First-principles data

| compound | space group | case | functional | remark | result |
|---|---|---|---|---|---|
| Mo3VS3Se5 | P3m1 | Sb_Se defect (site 4 of 5), substitution level 1/15 | r2SCAN meta-GGA | doubtful: the cells may be in different spin or electronic states, so their differences needn't come from the stated change | spin polarisation near the Fermi level -18.87 %; net spin moment of the cell 3.768 μB |
| Ba2IrCuO6 | I4/m | - | N12 | - | spin polarisation near the Fermi level 35.08 % |
| Heusler TiCo2Al | Fm-3m | - | r²SCAN+rVV10 | doubtful: the average over energy may be far from the value at the Fermi level itself, and can even change the other way | spin polarisation near the Fermi level 85.88 % |
| Cs4RuO4 | - | (010) film, about 13 Å thick (on the ordered crystal's own axes), with S for the outermost O | DFT (PBEsol) | doubtful | spin polarisation near the Fermi level 12.92 % |
| KReBr6 | R-3 | Ru_Re defect, substitution level 1/4 | DFT (PBEsol) | - | spin polarisation near the Fermi level 40.23 % |
| GdCu2Si2(100) | I4/mmm | film 4.0 angstroms in thickness | TM | - | spin polarisation near the Fermi level 18.05 %; largest spin moment on one atom 6.782 μB |
| EuGaGe | P63/mmc | neutral Eu interstitial, 36-atom cell | r2SCAN meta-GGA | - | spin polarisation near the Fermi level 87.77 %; net spin moment of the cell 90.52 μB; largest spin moment on one atom 6.846 μB |
| Ca2CoPtN | P4/mmm | V_Co^{0} defect, calculated in a cell of 30 atoms | r2SCAN meta-GGA | doubtful | spin polarisation near the Fermi level -53.05 %; net spin moment of the cell 6.995 μB; largest spin moment on one atom 1.825 μB |